DFT results

With r2SCAN+rVV10, we obtain for a sheet of TaTe2 (R3m) (1 layer) a vacuum work function of 5.0 eV.

Calculations on the (010) surface of Mg2ZrIr3 (Cmmm) (6.7 Å thin film) with BEEF-vdW yield a vacuum work function of 4.7 eV.

Calculations on the (010) surface of YIrGe (Pnma) (6.4 Å film) with HISS yield a vacuum work function of 4.0 eV.

Calculations on a slab model of the (0001) surface of Pt2Cu (about 13 Å thick, with gold in place of the outermost platinum) with DFT-LDA (remark: doubtful) yield a vacuum work function of 5.4 eV.